## bare Ru(0001), (1,3-cyclohexadiene)(p-cymene)ruthenium adsorbed on a full inhibitor layer of (dimethylamino)trimethylsilane (bound by SiMe3(NMe2) → SiC5H14N* + ½ H2; 1.9 per nm²), less one molecule per cell,, 1.57 nm² cell
r²SCAN+rVV10 results
shortest distance from the molecule's C to the surface's Ru: 2.23 Å
minimum distance between ruthenium atoms of the molecule and surface ruthenium atoms: 2.35 Å
height of the precursor's Ru relative to the undisturbed layer's topmost non-H atom: -2.7 Å
Bader charge of the adsorbate: -0.58 e